Computed values

WMo3S8 [Cm]; PBE+D3(BJ); cell volume per atom 17.2 Å^3/atom